r²SCAN run on Si (silicon) in Fd-3m, substitutional In on the Si site at the 90° Shockley partial dislocation, Burgers vector 1/6⟨112⟩, line along ⟨110⟩, glide plane (111), core structure: glide set, with the double-period reconstruction, one defect per 15.4 Å of line (remark: this method missed its lab check) finished: defect–dislocation binding energy for q = -1, positive for attraction = 0.75 eV, defect–dislocation binding energy for q = 0, positive for attraction = 0.69 eV